{"formula": "(210)-oriented delta-Ni2Si surface", "xc": "RPBE", "RPBE adsorption energy of H [eV]": -0.42, "adsorption energy of CO calculated with the RPBE functional [eV]": -1.247, "RPBE adsorption energy of H relative to that of CO [eV]": 0.83}
{"formula": "(210)-oriented GaZr surface", "sg": "#62", "xc": "RPBE", "RPBE adsorption energy of H [eV]": -0.614}
{"formula": "(001)-oriented PtMo surface", "sg": "#51", "xc": "RPBE", "RPBE adsorption energy of H [eV]": -0.34, "RPBE adsorption energy of S [eV]": -2.075, "ΔE_H* − ΔE_S* (RPBE) [eV]": 1.73}
{"formula": "Ba2Ni2Si", "sg": "R-3m", "case": "(0001) surface", "xc": "RPBE", "RPBE adsorption energy of H [eV]": -0.55}
{"formula": "(010)-oriented ordered Sr0.5Ca0.5Ag surface", "sg": "#51", "case": "slab: large", "xc": "RPBE", "RPBE adsorption energy of H [eV]": -0.369}
{"formula": "(0001)-oriented Ni6WTi surface", "sg": "#187", "xc": "RPBE", "RPBE adsorption energy of H [eV]": -0.61, "adsorption energy of OH calculated with the RPBE functional [eV]": -0.93, "RPBE adsorption energy of H relative to that of OH [eV]": 0.32}
{"formula": "(0001)-oriented Cu2GdNaP2 surface", "sg": "#164", "xc": "RPBE", "RPBE adsorption energy of H [eV]": 0.04, "RPBE adsorption energy of S [eV]": -0.45, "ΔE_H* − ΔE_S* (RPBE) [eV]": 0.49}
{"formula": "(102)-oriented ordered In0.75Ga0.25Sb surface", "sg": "#121", "xc": "RPBE", "remark": "relaxed again to a volume 9% larger than its try's", "RPBE adsorption energy of H [eV]": 0.79}
{"formula": "(20-1)-oriented Nb2O5 surface", "sg": "#12", "xc": "RPBE", "RPBE adsorption energy of H [eV]": 0.66}
{"formula": "(001)-oriented Cu2V3 surface", "sg": "#139", "xc": "RPBE", "RPBE adsorption energy of H [eV]": -0.33, "RPBE adsorption energy of N [eV]": -1.01, "ΔE_H* − ΔE_N* (RPBE) [eV]": 0.68}
{"formula": "(11-20)-oriented ordered HgTe0.2S0.8 surface", "sg": "#156", "xc": "RPBE", "remark": "relaxed again to a volume 10% larger than its try's", "RPBE adsorption energy of H [eV]": 0.87}
{"formula": "Nd3P2Te", "sg": "P-3m1", "case": "(10-12) surface", "xc": "RPBE", "RPBE adsorption energy of H [eV]": 0.506, "adsorption energy of CO calculated with the RPBE functional [eV]": -0.41, "RPBE adsorption energy of H relative to that of CO [eV]": 0.91}